Simulation summary

Formula	Space group	System	Theory	Remark	Defect formation enthalpy ΔHf [eV]
La4Pt3Au	Pmm2	neutral La vacancy (next to 2 Au and 5 Pt), 32-atom cell, from the pure elements	OFR2	doubtful: it includes the strain energy of another functional's geometry	3.3
Ba2SrMgO	P4/mmm	neutral Ba_Mg, 30 atoms per supercell, pure elements as reference	MACE-MPA-0 (machine-learned potential)	-	1.1
HfMnInS3	Cmcm	neutral Va_S (4-fold site), 36 atoms per supercell, pure elements as reference	DFT-PBEsol	not the ground state	3.2
Ti3TaWC5	R3m	neutral Ta_Ti (site 3 of 3), 40 atoms per supercell, pure elements as reference	DFT (r2SCAN)	-	0.8
SnGeSe3	P21/c	neutral Sn interstitial, 40-atom cell, from the pure elements	SevenNet-0 (machine-learned potential)	doubtful: it includes the strain energy of another functional's geometry	0.6
Rh3Ni	I4/mmm	neutral Va_Ni, supercell of 32 atoms, under rhodium-rich conditions	hybrid DFT (HSE06)	doubtful: it includes the strain energy of another functional's geometry	1.4
ZrSn4S7Se3	P3m1	neutral S interstitial, 45-atom cell, from the pure elements	r2SCAN+D3(BJ)	-	1.0
Mg2Hg2ZnS5	Cm	neutral Hg_S (next to 1 Hg and 3 Mg), 30 atoms per supercell, pure elements as reference	DFT (LDA)	doubtful: it includes the strain energy of another functional's geometry	3.7
Sc2Mn3Fe	P63/mmc	neutral Sc_Fe, 36 atoms per supercell, pure elements as reference	DFT-PBEsol	-	1.9
RbTaSBr4	C2	neutral Br-on-S antisite, 28-atom cell, from the pure elements	r2SCAN+D3(BJ)	-	0.1
Ta4Cu3	P6/mmm	neutral Va_Cu, supercell of 28 atoms, under copper-rich conditions	DFT-PBEsol	-	2.3
SnZnO2	P-1	neutral Sn vacancy (4-fold site), 32-atom cell, from the pure elements	r2SCAN+rVV10	-	2.0
CaNb2Ir2	I4/mmm	neutral Ca_Ir, 25 atoms per supercell, pure elements as reference	PET-MAD-S 1.6 (machine-learned potential)	-	4.6
Mg2Ni3Si Laves phase	-	neutral Si_Ni, 24 atoms per supercell, pure elements as reference	DFT (LDA)	-	0.6
PtSTe	P21/m	neutral Pt vacancy, 24-atom cell, from the pure elements	PET-OMAD-S (machine-learned potential)	-	2.1
Y6Sb2AsTe3	P-1	neutral Va_Te (site 2 of 2), 36 atoms per supercell, pure elements as reference	DFT-PBEsol	-	3.7
V6WGe	Amm2	neutral Ge-on-V antisite (site 3 of 4), 32-atom cell, from the pure elements	DFT-PBEsol	-	0.3
Fe3As	Pm-3n	neutral Va_Fe, supercell of 32 atoms, under iron-rich conditions	MACE-MPA-0 (machine-learned potential)	-	0.2
Ti2Pt2S3Se5	Pm	neutral Va_S (site 1 of 3), 24 atoms per supercell, pure elements as reference	MACE-MPA-0 (machine-learned potential)	doubtful: it includes the strain energy of another functional's geometry	2.4
Y2IrPd3Ga4	P-4m2	neutral Va_Pd (4-fold site), 30 atoms per supercell, pure elements as reference	TM	doubtful: it includes the strain energy of another functional's geometry	1.6
Cs2NiCl5	I4mm	neutral Va_Cl (site 2 of 2), 32 atoms per supercell, pure elements as reference	hybrid DFT (HSE06)	doubtful: it includes the strain energy of another functional's geometry	-0.1
Sc5In2GaN8	Cm	neutral Va_N (site 6 of 8), 32 atoms per supercell, pure elements as reference	hybrid DFT (HSE06)	doubtful: it includes the strain energy of another functional's geometry	3.0
Mg2ZrRh	P4mm	neutral Va_Mg (13-fold site), 32 atoms per supercell, pure elements as reference	DFT (LDA)	doubtful: it includes the strain energy of another functional's geometry	2.0
Cd7HgS7Se	R3m	neutral Cd vacancy (site 7 of 7), 48-atom cell, from the pure elements	DFT (r2SCAN)	-	4.6